Computed values

Sr2CuO2Br [R-3m] was studied in HSE06, where its formation enthalpy equals -2.2 eV atom⁻¹.
Within r2SCAN, Ta6Mo5Ir [Immm] is found to have a formation enthalpy of -0.3 eV atom⁻¹.
SmSbO4 [P21/c] was studied in r2SCANh, where its formation enthalpy equals -2.6 eV atom⁻¹.
Fe2CrAl [Fm-3m] was studied in r2SCAN, where its formation enthalpy equals 0.0 eV atom⁻¹.
BiCuO2 [P2_1/m] was studied in rev-vdW-DF2, where its formation enthalpy equals -1.0 eV atom⁻¹.
Within r2SCAN, LaCu2Sn2 [P4/nmm] is found to have a formation enthalpy of -0.5 eV atom⁻¹.
SrCuGe [P-6m2] was studied in r2SCAN, where its formation enthalpy equals -0.5 eV atom⁻¹.
SrAg2Se2 [P-3m1] was studied in r2SCAN, where its formation enthalpy equals -1.0 eV atom⁻¹.
ThHg2 [P6_3/mmc] was studied in optB86b-vdW, where its formation enthalpy equals -0.3 eV atom⁻¹.
Tb2MgGe3 [Pnma] was studied in r2SCAN, where its formation enthalpy equals -0.7 eV atom⁻¹.
PbTaSe2 [P-6m2] was studied in r2SCAN, where its formation enthalpy equals -0.7 eV atom⁻¹.
Within r2SCAN+rVV10, LiPd2Sb [Fm-3m] is found to have a formation enthalpy of -0.6 eV atom⁻¹.
Sc3IrSi3 [Pnma] was studied in r2SCAN, where its formation enthalpy equals -1.0 eV atom⁻¹.
Sr2MgGe3 [Pnma] was studied in r2SCAN, where its formation enthalpy equals -0.5 eV atom⁻¹.
Within r2SCAN, PbSc3N2 [P63/mmc] is found to have a formation enthalpy of -1.6 eV atom⁻¹.
Zr5Pb3Sn [P6_3/mcm] was studied in r2SCAN, where its formation enthalpy equals -0.5 eV atom⁻¹.